DFT results

formula	space group	case	measured	theory	remark	result
dimanganese nitride	P4₂/mnm, tetragonal	-	Mn2N (orthorhombic, Pbcn): ordered moment 1.6 μB (for Mn, 120 K)	HSE06 hybrid DFT	-	maximum site-projected spin moment 3.532 μB
Ga1 In1 S1 Te1	R3m, rhombohedral	ordered Cm structure with 100% unlike-atom pairs	-	HSE06+D3	-	theoretical density 4.930 g/cc; average nearest-neighbor distance 2.543 Å; a-axis lattice constant 7.963 Å; unit-cell edge length c 25.33 Å
Co2 Ti1 Zr1	Fm-3m, cubic	(111) in-plane biaxial strain of -1.6%	-	DFT-LDA	-	DOS within ~0.2 eV of EF 1.309 states/eV per atom; mean carrier speed at the Fermi energy 3.145 10⁵ m/s; maximum site-projected spin moment 0.000 μB
Cu3 Fe1 Ni3	R3m, rhombohedral	-	-	PET-OMat-S (machine-learned potential)	-	VRH shear modulus G 67.38 GPa; Hill-averaged Young's modulus 177.8 GPa; C11 277.3 GPa; C12 121.1 GPa; C13 94.27 GPa; C33 304.4 GPa
Te4 V5	I4/m, tetragonal	at 6 GPa	-	r2SCAN meta-GGA	doubtful: the run may have ended in a false, metastable or unconverged electronic or spin state	net magnetization 0.1 Bohr magnetons per atom
Au1 Li2 S2 Se2 Ta1	Fmm2, orthorhombic	constrained to the Li₂AgTaSe₂S₂ lattice	-	evGW@r2SCAN	-	theoretical minimum direct band gap 2.287 eV
Pd7 Ta1	I4/mmm, tetragonal	-	-	DFT (PBEsol)	-	E_form -0.3 eV per atom
Re1 W8	I4/mmm, tetragonal	-	-	DFT-LDA	-	DOS within ~0.2 eV of EF 0.594 states/eV per atom
calcite-type indium borate	R-3c, rhombohedral	-	-	TPSS	-	theoretical minimum direct band gap 3.469 eV
Cu4 O6 Pb1 Sr1	C2/m, monoclinic	-4.5% axial strain in the [100] direction	-	SevenNet-0 (machine-learned potential)	-	volume per atom 14 Å³ per atom
Zr2TiS6	P-31m	-	-	rev-vdW-DF2	-	E_form -1.6 eV per atom
SnSi5Ge6	P3m1	-	-	GFN1-xTB (tight binding)	-	volume per atom 24 Å³ per atom